Simulation summary

SiHN(CH3)2* → N(CH3)2* + SiH* on Si-terminated Mo5Si3(110)
functional: rev-vdW-DF2
remark: not checked against measurements
ΔE of reaction with adsorbates at infinite separation: -0.31 eV

isolated slab with 8 metal-atom layers built from bulk P21/c HfO2 in the (011) orientation, uncovered surfaces, 1×2 periodic cell
functional: r2SCAN+rVV10
remark: not checked against measurements
effective CN in cation plane 1, numbered from the surface inward and averaged over both faces: 5.3
effective CN in cation plane 2, numbered from the surface inward and averaged over both faces: 6.4
effective CN in cation plane 3, numbered from the surface inward and averaged over both faces: 6.8
effective CN in cation plane 4, numbered from the surface inward and averaged over both faces: 6.8

CF2 on an initially clean, non-crystalline InGaZnO4 surface, molecular adsorbate, areal density 0.86 nm⁻²
functional: r2SCAN+rVV10
remark: one small patch, and a learned potential made the glass; at best metastable, as a reacted form is lower in r2SCAN+rVV10; a bond of the surface opens
min. d(C–Ga), adsorbate C to surface Ga: 2.02 angstrom
min. d(C–O), adsorbate C to surface O: 1.35 angstrom
maximum adsorption-induced C–F bond length change: 0.106 angstrom

OH-terminated amorphous SiO2 (4.1 OH nm⁻²), reaction benzaldehyde → C7H6O* (in which the surface's O-Si bond parts), A = 1.45 nm², P = 10 Pa
functional: transition-state theory on r2SCAN+rVV10
remark: this method missed its lab check on sticking probabilities; one patch of a glass that a learned potential made; the slab has a lower form
base-10 logarithm of the per-site net rate in s⁻¹ at 150 °C, assuming no competing reactions: -11.9
base-10 logarithm of the per-site net rate in s⁻¹ at 250 °C, assuming no competing reactions: -9.5
base-10 logarithm of the per-site net rate in s⁻¹ at 350 °C, assuming no competing reactions: -8.2
base-10 logarithm of the per-site net rate in s⁻¹ at 450 °C, assuming no competing reactions: -7.4

bare MgO(100), recoil ejection of O from the surface, kick 25° from the outward normal at a random open azimuth to the O atom, which has 5 O-Mg bonds to the surface and is outermost, 1.41 nm² cell at 0 K, one trajectory after a recoil of 13.17 eV
functional: r2SCAN molecular dynamics
atomic-sphere-projected spin magnetic moment of the oxygen at 5.06 fs into the trajectory: 0.00 μ_B
atomic-sphere-projected spin magnetic moment of the oxygen at 9.69 fs into the trajectory: 0.00 μ_B
atomic-sphere-projected spin magnetic moment of the oxygen at 14.81 fs into the trajectory: 0.00 μ_B
atomic-sphere-projected spin magnetic moment of the oxygen at 20.61 fs into the trajectory: 0.57 μ_B
atomic-sphere-projected spin magnetic moment of the oxygen at 27.19 fs into the trajectory: 0.69 μ_B
atomic-sphere-projected spin magnetic moment of the oxygen at 35.82 fs into the trajectory: 0.72 μ_B

tetragonal GeSi3 (P-4m2, #115), Sb dopant on a Si site, ordered alloy, 2g site coordinated by 2 Si and 2 Ge (mean distance 2.38 Å), elemental reservoirs
functional: rev-vdW-DF2 with HSE06 band edges
remark: not checked against measurements
formation energy (EF = Eg/2): 0.77 eV
most stable charge state with the Fermi level at midgap: 1 e

polar Pca2₁ ZrO2 containing In on 6.25% of cation sites together with compensating O-site vacancies on 1.56% of O sites, single-domain (001) epitaxial film at +2% in-plane biaxial strain, single Zr30In2O63 SQS, 1 ∥ long axis, 3 ∥ polarization defined relative to the fluorite phase
functional: DFT (LDA)
remark: not checked against measurements
piezoelectric coefficient e33: -2.02 C/m2
piezoelectric coefficient e31: -1.99 C/m2
piezoelectric coefficient e32: -1.66 C/m2
piezoelectric coefficient e15: -0.31 C/m2
piezoelectric coefficient e24: 0.60 C/m2

α-titanium (P63/mmc, #194), substitutional Nb atom
functional: DFT (r2SCAN)
remark: the same calculation in PBEsol missed its lab check
V_rel: 1.2 Å³
rate of change of formation energy with (001) in-plane biaxial tensile strain: 6 meV/%
strain coefficient of the formation energy for uniaxial stress along [100], tension positive: 2 meV/%

amorphous indium gallium zinc oxide (In:Ga:Zn = 1:3:6 in atomic ratio) with interstitial hydrogen, structure 1, 154 atoms per cell
functional: DD-PBE0
remark: a learned potential made the glass; the activation energy is too high, to judge by measurements
migration energy for long-range transport measured from the global-minimum site, charge state +1: 1.39 eV

bare Cu(111) versus methylated amorphous SiO2 (SiOCH model) with 2.8 Si-CH3 per nm² and 1.4 OH per nm², initial uptake of RuO4 after the inhibitor acetic acid (100 Pa; a layer with a one-molecule gap in each cell wherever it stays, which leaves SiOCH with none), precursor gas at 10 Pa
functional: transition-state theory on rev-vdW-DF2//r2SCAN+rVV10 (no better than guessing on published processes)
remark: this method missed its lab check on sticking probabilities; first steps on ideal surfaces, not a film's selectivity; one patch of a glass that a learned potential made; the slab may have a lower form; this approach missed its lab check on selectivity; uptake on Cu(111) is rough; uptake on SiOCH may be too low
log10 of the uptake rate ratio of Cu(111) to SiOCH at 150 °C: 13.8
log10 of the uptake rate ratio of Cu(111) to SiOCH at 350 °C: 10.6

amorphous In-Ga-Zn-O (In:Ga:Zn = 1:1:2), Zn atom (bonded to 4 O; 2.88 Å from the defect) at interstitial H (charge -1; as a hydroxyl; nearest metals Zn at 2.5 Å, In at 2.6 Å, Zn at 2.6 Å, Zn at 2.9 Å and Zn at 3.0 Å)
functional: HSE06 on r2SCAN geometries
remark: such values missed their lab check; a learned potential made the glass; it may ionize in a larger cell; metals trap two of the electrons, and in HSE06 such forms are almost never as stable as charge +1; includes a lasting rearrangement of the glass
nuclear quadrupole coupling constant C_Q of ⁶⁷Zn: -16.1 MHz

protolytic elimination of H2 from RhH(CO)4 + HCOOH to form Rh(HCOO)(CO)4 in the gas phase
functional: ωB97X-D3(BJ)
298 K reaction entropy at 1 bar: -38.1 J/(mol K)
zero-point vibrational energy contribution to the heat of reaction: -21.2 kJ/mol

In,Ta-codoped polar orthorhombic HfO2 (Pca2₁) with 6.25% In and 6.25% Ta on the cation sites, 0 GPa, one Hf28In2Ta2O64 quasirandom supercell, lowest of the unconstrained ferroelectric switching paths found, 32 formula units
functional: DFT-PBEsol
remark: not checked against measurements
polarization reversal barrier: 57.0 meV per formula unit

hydrogen-terminated GaN(000-1) surface, reaction Mg(C5H5)2(g) + H* → MgC5H5* + C5H6(g) (exchange with a surface group; the molecule's C atom bonds to the surface group's H atom, and the rest of the molecule stays on the surface) at a surface N atom, 75% H coverage of the top-layer atoms, lateral cell area 1.05 nm²
functional: HSE06-D3(BJ)//r2SCAN+rVV10
remark: not checked against measurements; includes a rearrangement after desorption
desorption energy of the gaseous product: -0.28 eV

wurtzite-type Al0.67Sc0.33N with magnesium substituted on 8.33% and titanium on 8.33% of the cation sites, σ = 0, single SQS configuration, Al24Sc16Ti4Mg4N48
functional: DFT-PBEsol
static relative permittivity εr normal to c at constant strain: 10.82
c-axis static dielectric constant, strain-clamped: 19.44

gas-phase ligand exchange ScCp2Cl + BH3 → ScHCp2 + BH2Cl
functional: ωB97X-D3(BJ)
298 K reaction entropy at 1 bar: 11.9 J/(mol K)
zero-point vibrational energy contribution to the heat of reaction: -3.4 kJ/mol